DFT results

r2SCAN gives the cadmium germanide Cd₂Ge (#225) a density of states within about 0.4 eV of the Fermi level of 0.207 states/eV per atom.
HSE06 predicts that Cu₂SrSiS₄ (100) (#121) (12.3-Å-thick slab) has a surface energy of 0.36 J/m².
PBEsol predicts that FeMgRbCsH₆ (#156) has a volume of 15.4 Å³ per atom.
PBEsol predicts that Ru4RhAl5 (P4/mmm) has a bulk modulus of 218 GPa.
PBEsol gives a neutral Cu antisite on the Ga site in intermetallic Sc₄Pd₂CuGa (#166) (32-atom supercell) a density of states within about 0.4 eV of the Fermi level of 0.716 states/eV per atom.
HSE06 gives intermetallic Sc₂ZrAl₅ (100) (#139) (10.2-Å-thick slab) a work function of 3.80 eV.
PET-OMAD-S (machine-learned potential) predicts that TiSiSb (#129) has a formation energy of -0.57 eV per atom.
r2SCAN predicts that Nb₂TiSi₃Ge₃ (#5) has a formation energy of -0.43 eV per atom.
EV93 gives Re replacing Fe in CuAl2-type Sn₂Fe (substituted fraction x = 1/8) (remark: not the ground state) a density of states within about 0.4 eV of the Fermi level of 0.555 states/eV per atom, a spin polarisation near the Fermi level of -23.87 %, a net spin moment of the cell of 12.98 μB and a largest spin moment on one atom of 2.189 μB.
r2SCAN predicts that neutral interstitial P in Cu₂MgP₂O₈ (#1) (26-atom supercell) has a largest shift of a host atom of 1.254 Å.
HSE06 gives a neutral As vacancy (site 3 of 7) in indium gallium arsenide In₅Ga₂As₇ (#160) (42-atom supercell) (remark: doubtful) a net spin moment of the cell of 0.500 μB and a largest spin moment on one atom of 0.087 μB.
HSE06 predicts that the (001) surface of FePt2Ni6 (C2/m) (21.6 Å film) has a calculated band gap of 0.00 eV.